Simulation summary

Hf$_2$ZrTi$_3$N$_6$ (C2/m), uniaxial strain ∥ [100]: +1.6%, transverse dimensions constant by PET-MAD-S 1.6 (machine-learned potential) (remark: without LO-TO splitting) -> highest Γ-point phonon frequency 548 cm^-1
InGaB$_3$N$_5$ (Cm) by r²SCAN+SOC -> hole effective mass m$_h$* harmonically averaged over directions 0.870 m_e